{"compound": "Ti2TaNb3", "space_group": "P-1", "method": "r²SCAN", "nearest neighbours (Nb–Nb) [Å]": 2.76, "nearest neighbours (Ti–Nb) [Å]": 2.81, "nearest neighbours (Ta–Nb) [Å]": 2.82}
{"compound": "hexagonal V2ZnN", "space_group": "P63/mmc", "method": "r²SCAN", "nearest neighbours (V–N) [Å]": 1.99, "nearest neighbours (V–Zn) [Å]": 2.72}
{"compound": "Li3In2(PO4)3", "space_group": "R-3", "method": "r²SCAN", "nearest neighbours (P–O) [Å]": 1.50, "nearest neighbours (Li–O) [Å]": 1.92, "nearest neighbours (In–O) [Å]": 2.10}
{"compound": "orthorhombic Sr2Zn3Ge", "space_group": "Fmmm", "method": "r²SCAN", "nearest neighbours (Zn–Ge) [Å]": 2.53, "nearest neighbours (Sr–Zn) [Å]": 3.32}
{"compound": "Ca2GeSe4", "space_group": "Pnma", "method": "r2SCAN+rVV10", "nearest neighbours (Ge–Se) [Å]": 2.33, "nearest neighbours (Ca–Se) [Å]": 2.89}
{"compound": "Sr2PdAmO6", "space_group": "P21/c", "method": "r²SCAN", "nearest neighbours (Pd–O) [Å]": 2.02, "nearest neighbours (Am–O) [Å]": 2.15, "nearest neighbours (Sr–O) [Å]": 2.53}
{"compound": "trigonal MgZnSe2", "space_group": "P3m1", "method": "r²SCAN", "nearest neighbours (Zn–Se) [Å]": 2.38, "nearest neighbours (Mg–Se) [Å]": 2.55}
{"compound": "n-decane (C10H22)", "method": "r2SCAN+rVV10", "nearest neighbours (C–H) [Å]": 1.09}
{"compound": "trigonal CrSbPoO6", "space_group": "P-31c", "method": "r2SCAN+U", "nearest neighbours (Cr–O) [Å]": 1.99, "nearest neighbours (Sb–O) [Å]": 1.99, "nearest neighbours (Po–O) [Å]": 2.26}
{"compound": "trigonal CsPmMo2O8", "space_group": "P-3m1", "method": "r²SCAN", "nearest neighbours (Mo–O) [Å]": 1.72, "nearest neighbours (Pm–O) [Å]": 2.33, "nearest neighbours (Cs–O) [Å]": 3.26}
{"compound": "Fe4Pd15Sb", "space_group": "P4/mmm", "method": "r²SCAN", "nearest neighbours (Fe–Pd) [Å]": 2.72, "nearest neighbours (Pd–Pd) [Å]": 2.72, "nearest neighbours (Pd–Sb) [Å]": 2.76}
{"compound": "tetragonal Mg14AgIn", "space_group": "P4/mmm", "method": "r²SCAN", "nearest neighbours (Mg–Ag) [Å]": 3.03, "nearest neighbours (Mg–Mg) [Å]": 3.06, "nearest neighbours (Mg–In) [Å]": 3.09}
{"compound": "tetragonal VRh6Ir", "space_group": "P4/mmm", "method": "r²SCAN", "nearest neighbours (Rh–Rh) [Å]": 2.65, "nearest neighbours (V–Rh) [Å]": 2.67, "nearest neighbours (Rh–Ir) [Å]": 2.68}
{"compound": "cubic Fe7Ir", "space_group": "Im-3m", "method": "r²SCAN", "nearest neighbours (Fe–Fe) [Å]": 2.51, "nearest neighbours (Fe–Ir) [Å]": 2.51}
{"compound": "tetragonal YRhSbO", "space_group": "P4/nmm", "method": "r²SCAN", "nearest neighbours (Y–O) [Å]": 2.28, "nearest neighbours (Rh–Sb) [Å]": 2.57}
{"compound": "BaAuSbTe3", "space_group": "P21/m", "method": "r2SCAN+rVV10", "nearest neighbours (Au–Au) [Å]": 2.88, "nearest neighbours (Au–Te) [Å]": 2.88, "nearest neighbours (Sb–Te) [Å]": 3.00, "nearest neighbours (Ba–Te) [Å]": 3.47}